DFT results

clean Ta(110), reaction Cl* + SiH3* → SiH3Cl (ligand's removal by a reducing agent's fragment; following SiH3Cl → SiH3* + Cl*; the grafted Si is bonded to four Ta of the surface), 1.23 nm² cell | r2SCAN+rVV10 | zero-point vibrational energy (ZPVE) correction to the reaction energy for forming the separated products 0.08 eV
otherwise H-terminated Ge(001)-(2×1), reaction B2H6(g) → BH3* + BH3(g) (dissociative adsorption; one BH3 stays on the B atom) at the two atoms of one dimer (bare Ge and bare B), 2.56 nm² cell | r2SCAN+rVV10 | ZPE correction to the reaction energy, separated reactants → separated products -0.15 eV
hydroxylated monoclinic HfO2(-111), with 2.3 terminal OH and 2.3 bridging OH per nm², reaction O-H* + SiBr4 → O-SiBr3* + HBr (first ligand exchange), 1.31 nm² cell | r2SCAN+rVV10 (remark: other bonds change too) | ZPE correction to the reaction energy from separated reactants to separated products -0.13 eV
Si0.5Ge0.5(100) (2×1) reconstruction with one Cl on each atom of the dimers, etch step Cl(g) → Cl (on the site's own Ge), with none of the surface's bonds parted, though Ge-Ge is stretched to 3.0 Å (the first reaction of Cl• near the Ge-Si dimer bond of (*Ge)2(*SiCl)GeCl), at a site where one Ge atom starts bonded to Cl at 2.16, Ge at 2.44, Ge at 2.45, Si at 2.47 Å, 1.22 nm² cell | r2SCAN+rVV10 (remark: a structure isn't fully relaxed; its electronic state is in doubt; one random arrangement of the alloy; without the halogen atom's spin-orbit coupling) | ΔZPE of reaction (separated reactants → product) 0.02 eV
SiO2(101) surface in the α-cristobalite phase with a silanol number of 4.9 OH/nm² (single silanols), etch step (*NH)2(*O)SiF + HF(g) + NH3(g) → (*NH)2SiF2 + *OH + NH3(g) (HF breaking the Si-O back bond, with NH3 as the proton's relay; NH in place of two of the site's O neighbours), 1.63 nm² cell | r2SCAN+rVV10 | ZPE correction to the reaction energy (separated reactants → separated products) 0.09 eV
hydroxylated bixbyite Y2O3(111), with 3.1 bridging OH per nm², etch step HCl(g) → Cl (on 1 Y) + H (on 1 O) (HCl splitting its H-Cl bond, starting over Y and O), 1.94 nm² cell | r2SCAN+rVV10 | ΔZPE of reaction (separated reactants → product) 0.14 eV
IrO2 (110) surface, no adsorbates, etch step *OH + *OH → *O + H2O(g) (H2O forming from OH and a neighbouring OH; once the site has reacted with 2 HCl), 1.20 nm² cell | r2SCAN+rVV10 (remark: a structure isn't fully relaxed; the initial surface may have a lower form) | zero-point energy correction to the reaction energy, products separated -0.20 eV
ZnSnO3 in non-crystalline form, reaction Zn-O + HF → Zn-F + H-O of one molecule with one Zn-O bond, at one 1.93 Å bond picked as typical, with the attacked Zn bonded to 4 O, and the leaving O to 3 Zn and 1 Sn at angles of 110°, 119° and 126° to the bond | r2SCAN+rVV10 (remark: a learned potential made the glass; other bonds change too; the molecule falls apart with no barrier; the attacked bond doesn't fully break) | ZPE correction to ΔE_rxn (relative to the separated gas molecule and glass) 0.13 eV
InN(0001) surface with spectator H adatoms away from the reaction site, reaction Ga(C2H5)3(g) + NH2* → NH(Ga(C2H5)2)* + C2H6(g) (exchange with a surface group; the two bonds swap partners) at a surface In atom, H on three top atoms in four, a neighbouring In bears H, 1.30 nm² cell | r2SCAN+rVV10 (remark: the surface rearranged as it relaxed) | ZPE correction to the reaction energy, separated reactants → separated products -0.05 eV
clean β-Mo2N(001), etch step *NH + HCl(g) → Cl (on 2 Mo) + *NH-H (HCl splitting its H-Cl bond; once the site has reacted with 1 HCl), 1.44 nm² cell | r2SCAN+rVV10 (remark: r2SCAN+rVV10's magnetism here may be an artefact; the surface is metastable, as it has a lower form) | ΔZPE of reaction (separated reactants → product) 0.18 eV
clean Si(001)-2×1, strained by −3.0% in its plane, reaction 2 As (top layer) → As2(g) + a dimer vacancy (desorption of a group V dimer) at the two atoms of one dimer (bare As and bare As), 2.22 nm² cell | r2SCAN+rVV10 | zero-point vibrational energy (ZPVE) correction to the reaction energy for forming the separated products -0.10 eV
LiF (100), ligand transfer F* + GaCl3 → Cl* + GaFCl2, which hands Cl to a top Li atom (originally bonded to 5 F), 1.18 nm² cell | r2SCAN+rVV10 (remark: the product has a lower form) | ZPE correction to the reaction energy (separated reactants → separated products) 0.02 eV
SrTiO3 in non-crystalline form, reaction Ti-O + HCl → Ti-Cl + H-O of one molecule with one Ti-O bond, at one 1.79 Å bond picked for a low transition state, with the attacked Ti bonded to 5 O, and the leaving O to 2 Ti and 1 Sr at angles of 106° and 157° to the bond | r2SCAN+rVV10 (remark: a learned potential made the glass; other bonds change too; the molecule falls apart with no barrier; the attacked bond doesn't fully break) | ZPE correction to ΔE_rxn (relative to the separated gas molecule and glass) 0.16 eV
Ge(111), with one H on each top Ge atom, etch step (*Ge)GeCl3 → *GeCl + GeCl2(g) (GeCl2 leaving; once the site has reacted with 2 HCl), 1.25 nm² cell | r2SCAN+rVV10 (remark: may include the relief of strain in an etched pit) | zero-point energy correction to ΔE_rxn, products separated -0.04 eV
Al2SiO5 in non-crystalline form, reaction Al-O + HBr → Al-Br + H-O of one molecule with one Al-O bond, at one 1.75 Å bond picked as typical, with the attacked Al bonded to 4 O, and the leaving O to 3 Al at angles of 93° and 146° to the bond | r2SCAN+rVV10 (remark: a learned potential made the glass; other bonds change too; the molecule splits at another bond first) | ZPE correction to ΔE_rxn (relative to the separated gas molecule and glass) 0.19 eV
δ-ZnCl2(100), ligand transfer Cl* + Hacac → acac* + HCl, which hands acac to a top Zn atom (originally bonded to 4 Cl), 1.82 nm² cell | r2SCAN+rVV10 (remark: the product has a lower form) | ZPE correction to the reaction energy (separated reactants → separated products) -0.15 eV